DFT results

MgZr4Ag [P4/mmm] by r2SCAN => color coordinate L* 80, CIELAB a* (+ red, − green) 3, CIE 1976 b* coordinate -2, colour coordinate C* (CIELAB) 4
Al<sub>2</sub>Zn [#62] by r2SCAN => color coordinate L* 94, CIELAB a* (+ red, − green) -2, CIE 1976 b* coordinate -2, colour coordinate C* (CIELAB) 3
Ga<sub>2</sub>MgPd<sub>4</sub>Sc [#166] by r2SCAN => color coordinate L* 74, CIELAB a* (+ red, − green) -2, CIE 1976 b* coordinate 5, colour coordinate C* (CIELAB) 5
TaW2Mo [F-43m] by r2SCAN => color coordinate L* 78, CIELAB a* (+ red, − green) 2, CIE 1976 b* coordinate 0.00, colour coordinate C* (CIELAB) 2